{"formula": "Sm6TaO12", "sg": "R-3", "xc": "DFT (PBEsol)", "density [g/cm³]": 7.984, "mean distance to the nearest neighbour [Å]": 2.139, "lattice constant a [Å]": 9.864, "lattice constant c [Å]": 9.443, "mean distance from the Sm site to its 7 nearest neighbours [Å]": 2.358}
{"formula": "PtSn4S8Se2", "sg": "P3m1, no. 156", "xc": "r2SCAN+rVV10", "hole mass (harmonic mean over directions) [m_e]": 1.542}
{"formula": "CuAl2PSe2", "sg": "I-4m2, no. 119", "xc": "WC", "computed band gap [eV]": 1.00}
{"formula": "Cd2Zn3S3Se2", "sg": "R3m, no. 160", "case": "+0.8% uniaxial deformation along [0001]", "xc": "PBE0", "computed smallest direct gap [eV]": 2.925}
{"formula": "Au3Bi", "sg": "Pmmn", "xc": "DFT (PBEsol)", "volume [Å³/atom]": 20.3}
{"formula": "Pr2ZnSi", "sg": "P4/mmm, no. 123", "xc": "SevenNet-0 (machine-learned potential)", "formation energy [eV/atom]": -0.44}
{"formula": "uranium diantimonide", "sg": "Pnma, no. 62", "xc": "AM05", "density of states within about 0.4 eV of the Fermi level [states/eV per atom]": 2.354, "spin polarisation near the Fermi level [%]": 82.38, "largest spin moment on one atom [μB]": 2.014, "experiment": "USb2 (ZrSiS type, P4/nmm): ordered moment = 1.9 μB (for U)"}
{"formula": "Y5Ti3Sb8", "sg": "R-3m", "xc": "DFT (PBEsol)", "formation energy [eV/atom]": -0.84}